compound & symmetry & case & functional & remark & result \\
\hline
gas-phase electron-impact dissociative ionization BClI$_{2}$ + e⁻ → Cl⁺ + BI$_{2}$ + 2e⁻ & - & - & B2GP-PLYP-D3(BJ)//ωB97X-D3(BJ) & not checked against measurements & thermochemical threshold at 0 K 17.78 eV \\
RuCp2 adsorbed on α-cristobalite SiO2(101) with 4.9 F per nm² & - & coverage 0.61 per nm², intact & RPA@PBEsol//r2SCAN+rVV10 & not checked against measurements & E$_{slab}$+ads − E$_{slab}$ − E$_{ads}$,free -0.30 eV \\
H-covered Ge(001)-2×1, with its top layer of Si & - & band of the Si-H stretch of SiH2 bonded to two Ge (4 modes per cell) at the reacting site before the step H* + H* → H2(g) (with both atoms from the first of two neighbouring top atoms that aren't dimerised (SiH-H and SiH-H); each site atom also has an outer H), 2.6 nm² per periodic cell & rev-vdW-DF2 & - & intensity-weighted mean harmonic frequency 2095 cm-1 \\
GaAl$_{7}$N$_{8}$ (gallium aluminum nitride) & Cm, No. 8 & B-on-Al substitution (B$_{\mathrm{Al}}$), ordered compound, not a random alloy, Wyckoff site 4b, 4 × N at d$_{avg}$ = 1.89 Å & r2SCAN with HSE06 band edges & a charge may not be stable; a further charge may be stable & q$_{max}$ (stable charge states) 1 e; lowest stable charge state 0.00 e \\
amorphous InGaZnO4 & - & O atom (of a hydroxyl; neighbours Ga at 2.09 Å (which has 5 O), In at 2.11 Å (5 O), Zn at 2.23 Å (5 O); H at 0.991 Å; 0.99 Å from the defect) at interstitial H (charge +1; as a hydroxyl; nearest metals In at 2.5 Å, Ga at 2.6 Å, Ga at 2.7 Å, Zn at 2.7 Å and In at 3.0 Å) & LAK with a full core hole on r2SCAN geometries & such values missed their lab check; a learned potential made the glass & defect-induced shift of the same atom's O K-edge onset 2.01 eV; O K-edge absorption centroid shift relative to the same atom without the defect 0.85 eV \\
gas-phase conversion of PtCl₂(CO)₂ to Pt(SiH₃)Cl(CO)₂ via silylation by SiH₄ with release of HCl & - & - & ωB97X-D3(BJ) & - & r(Pt–Cl) of the reacting bond in the first reactant 2.28 Å; first-reactant Mayer bond order for the Pt–Cl bond that undergoes reaction 0.81; Hirshfeld partial charge on the Pt atom of the first reactant 0.33 e; R_H–Si (reacting bond in reactant 2) 1.48 Å; BO_Mayer(H–Si) of the reacting bond in reactant 2 0.96 \\
reaction Mo(NH2)(Cp)* + H* → Mo(NH2)* + CpH* on Mo/N-terminated β-Mo2N(001) & - & - & r2SCAN+rVV10//rev-vdW-DF2 & this method puts whole depositions too far uphill & reaction energy E$_{rxn}$, non-interacting separate adsorbates 0.67 eV \\
the reaction IrCl(CO)* → Ir(CO)* + Cl* on Ir(111) & - & - & harmonic transition-state theory on rev-vdW-DF2 & this method missed its lab check on barriers & base-10 logarithm of the forward reaction rate constant in s⁻¹ at 200 °C 5.8; base-10 logarithm of the forward reaction rate constant in s⁻¹ at 300 °C 7.1; base-10 logarithm of the forward reaction rate constant in s⁻¹ at 400 °C 8.0; log10 k$_{b}$ (s⁻¹ per site, unit coverages) at 300 °C 10.7 \\